Simulation summary

Fe3Ni4 (I4/mmm) was studied in DFT (r2SCAN), where its nearest neighbours (Fe–Ni) equals 2.40 Å.
cubic CuFeRh4Se8 (No. 216) was studied in DFT (r2SCAN), where its nearest neighbours (Fe–Se) equals 2.40 Å, its nearest neighbours (Cu–Se) equals 2.43 Å and its nearest neighbours (Rh–Se) equals 2.47 Å.
orthorhombic La5Co2Zn2 (No. 64) was studied in DFT (r2SCAN), where its nearest neighbours (La–Co) equals 2.59 Å and its nearest neighbours (La–Zn) equals 3.21 Å.
orthorhombic VCr (No. 74) was studied in DFT (r2SCAN), where its nearest neighbours (Cr–Cr) equals 2.51 Å and its nearest neighbours (V–Cr) equals 2.52 Å.
SrPtN (P4/mmm) was studied in DFT (r2SCAN), where its nearest neighbours (Pt–N) equals 1.90 Å and its nearest neighbours (Sr–N) equals 2.74 Å.
Sr3PtGe3 (C2/m) was studied in DFT (r2SCAN), where its nearest neighbours (Pt–Ge) equals 2.56 Å, its nearest neighbours (Ge–Ge) equals 2.62 Å and its nearest neighbours (Sr–Ge) equals 3.17 Å.
orthorhombic InSn3 (No. 71) was studied in DFT (r2SCAN), where its nearest neighbours (Sn–Sn) equals 3.02 Å and its nearest neighbours (In–Sn) equals 3.03 Å.
Within DFT (r2SCAN), orthorhombic CsEr2Cu3S5 (No. 63) is found to have a nearest neighbours (Cu–S) of 2.23 Å, a nearest neighbours (Er–S) of 2.68 Å and a nearest neighbours (Cs–S) of 3.38 Å.
Within r2SCAN+U, RbLiNpBr5 (C2/c) is found to have a nearest neighbours (Li–Br) of 2.52 Å, a nearest neighbours (Np–Br) of 2.90 Å and a nearest neighbours (Rb–Br) of 3.43 Å.
Within r2SCAN+rVV10, BiRhCl6 (C2) is found to have a nearest neighbours (Rh–Cl) of 2.35 Å and a nearest neighbours (Bi–Cl) of 2.70 Å.
Within DFT (r2SCAN), orthorhombic Ti8MnSi2 (No. 71) is found to have a nearest neighbours (Ti–Mn) of 2.35 Å, a nearest neighbours (Ti–Si) of 2.71 Å and a nearest neighbours (Ti–Ti) of 2.77 Å.
CrNiRh2 (Pmmm) was studied in DFT (r2SCAN), where its nearest neighbours (Ni–Rh) equals 2.60 Å and its nearest neighbours (Cr–Rh) equals 2.61 Å.
cubic Fr2RbAsI6 (No. 225) was studied in r2SCAN+rVV10, where its nearest neighbours (As–I) equals 2.85 Å, its nearest neighbours (Rb–I) equals 3.37 Å and its nearest neighbours (Fr–I) equals 4.40 Å.
Within r2SCAN+U+rVV10, monoclinic Co(NO3)2·2H2O (No. 14) is found to have a nearest neighbours (H–O) of 0.97 Å, a nearest neighbours (N–O) of 1.22 Å and a nearest neighbours (Co–O) of 2.04 Å.
hexagonal AcPd3Au2 (No. 191) was studied in DFT (r2SCAN), where its nearest neighbours (Pd–Au) equals 2.75 Å and its nearest neighbours (Ac–Au) equals 3.23 Å.
Within DFT (r2SCAN), orthorhombic Tl2CrO4 (No. 62) is found to have a nearest neighbours (Cr–O) of 1.64 Å and a nearest neighbours (Tl–O) of 2.63 Å.
orthorhombic Pb2NpS4 (No. 55) was studied in r2SCAN+rVV10, where its nearest neighbours (Np–S) equals 2.67 Å and its nearest neighbours (Pb–S) equals 2.85 Å.
Within DFT (r2SCAN), orthorhombic Ca3Ni2P3 (No. 63) is found to have a nearest neighbours (Ni–P) of 2.24 Å and a nearest neighbours (Ca–P) of 2.80 Å.
Within DFT (r2SCAN), Na3VOS3 (Pnma) is found to have a nearest neighbours (V–O) of 1.66 Å, a nearest neighbours (V–S) of 2.17 Å and a nearest neighbours (Na–O) of 2.30 Å.
Within DFT (r2SCAN), orthorhombic Ba4Al3Ge (No. 25) is found to have a nearest neighbours (Al–Al) of 2.69 Å, a nearest neighbours (Al–Ge) of 2.71 Å and a nearest neighbours (Ba–Al) of 3.51 Å.
Within DFT (r2SCAN), tetragonal Ba2MgAl3Ge4 (No. 115) is found to have a nearest neighbours (Al–Ge) of 2.61 Å, a nearest neighbours (Mg–Ge) of 2.75 Å and a nearest neighbours (Ba–Ge) of 3.42 Å.
Within DFT (r2SCAN), rhombohedral CsPt4O8 (No. 166) is found to have a nearest neighbours (Pt–O) of 2.03 Å and a nearest neighbours (Cs–O) of 3.14 Å.
Within r2SCAN+rVV10, monoclinic C4H8ClN (No. 14) is found to have a nearest neighbours (H–N) of 1.04 Å, a nearest neighbours (C–H) of 1.07 Å, a nearest neighbours (C–C) of 1.20 Å and a nearest neighbours (H–Cl) of 2.11 Å.
Within r2SCAN+rVV10, monoclinic TlAlBr4 (No. 13) is found to have a nearest neighbours (Al–Br) of 2.30 Å and a nearest neighbours (Tl–Br) of 3.30 Å.
Within DFT (r2SCAN), monoclinic Na3ScCr2S6 (No. 12) is found to have a nearest neighbours (Cr–S) of 2.45 Å, a nearest neighbours (Sc–S) of 2.57 Å and a nearest neighbours (Na–S) of 2.77 Å.
Mn2Pd9Zn (P4/mmm) was studied in DFT (r2SCAN), where its nearest neighbours (Pd–Pd) equals 2.74 Å, its nearest neighbours (Pd–Zn) equals 2.74 Å and its nearest neighbours (Mn–Pd) equals 2.75 Å.
orthorhombic SmNiGa4 (No. 63) was studied in DFT (r2SCAN), where its nearest neighbours (Ni–Ga) equals 2.31 Å, its nearest neighbours (Ga–Ga) equals 2.58 Å and its nearest neighbours (Sm–Ga) equals 2.92 Å.
Within DFT (r2SCAN), Ag4Ga3 (R-3) is found to have a nearest neighbours (Ag–Ga) of 2.64 Å and a nearest neighbours (Ag–Ag) of 2.81 Å.
rhombohedral Eu2BN2Cl (No. 166) was studied in DFT (r2SCAN), where its nearest neighbours (B–N) equals 1.34 Å, its nearest neighbours (Eu–N) equals 2.46 Å and its nearest neighbours (Eu–Cl) equals 3.10 Å.
Within DFT (r2SCAN), Mg4Pd2Sn5 (P2/m) is found to have a nearest neighbours (Mg–Pd) of 2.72 Å, a nearest neighbours (Pd–Sn) of 2.77 Å and a nearest neighbours (Mg–Sn) of 3.07 Å.
rhombohedral Cs2AcIO6 (No. 166) was studied in DFT (r2SCAN), where its nearest neighbours (I–O) equals 1.89 Å, its nearest neighbours (Ac–O) equals 2.41 Å and its nearest neighbours (Cs–O) equals 2.96 Å.
Sc2MgPd3 (P4/mmm) was studied in DFT (r2SCAN), where its nearest neighbours (Mg–Pd) equals 2.80 Å and its nearest neighbours (Sc–Pd) equals 2.81 Å.